Crystal	Space group	System	Method	Calculated band gap [eV]
Ga2PAs	-	(110) film, about 10 Å thick, with Sb for the outermost As	HSE06	1.19
Hf2ZrTiSe8	P2	sheet, 1 layer	HSE06+D3	0.88
GaAlPSb	P2/m	-	r2SCAN	0.00
(0 0 1) YInGaN₃ surface	P2₁	10.6 Å thick film	HSEsol	2.22